* Ge3Ta5 (#140), +3.6% biaxial strain in the (001) plane, other dimensions held: PET-MAD-S 1.6 (machine-learned potential) strain energy per atom 55.73 meV/atom, ⟨σ∥⟩ (tension positive) 14.48 GPa
* CdHg2SeTe2 (P3m1), +5.4% shear strain between [1-100] and [11-20]: r²SCAN lowest zone-center optical phonon frequency (negative if imaginary) 18.68 cm⁻¹
* L12 Cu3Pd: WC electronic density of states near the Fermi level (within about 0.2 eV) 0.377 states/eV per atom, average vF 6.248 10⁵ m/s
* In2N5Sc2Y (#38): PET-OMAD-S (machine-learned potential) modulus of rigidity (Hill average) 111.2 GPa, VRH Young's modulus 275.8 GPa, max. Γ phonon freq. (computed cell) 605.7 cm⁻¹, energy per atom referenced to the I4mm atomic arrangement -0.248 meV/atom, ν_VRH 0.240, polycrystalline P-wave velocity 7.130 km s⁻¹